DFT results

Crystal & System & Functional & Remark & log10 k$_{r}$ (s⁻¹, ZPE-corrected, T = 125 °C) & log10 k$_{r}$ (s⁻¹, ZPE-corrected, T = 400 °C) \\
\hline
near-interfacial O vacancy in the Al$_{2}$O$_{3}$/In$_{0.5}$Ga$_{0.5}$As(001) heterostructure (As-terminated substrate) & 1.8 Å into the amorphous Al2O3 from interface 1, the upper As-terminated (001) face of In0.5Ga0.5As against Al2O3, total charge 0, reaction: the O vacancy + H2 → 2 H on its cations & r2SCAN + transition-state theory with a kT/h prefactor & one path at one site in one model; not checked against measurements & -10.0 & -0.4 \\